Crystal, Symmetry, Theory, Mean distance from Pd to its 8 nearest neighbours [Å]
Pd3Si4, "C2/m, monoclinic", r²SCAN, 2.560
NiPd5Sn8, P1, r²SCAN, 2.780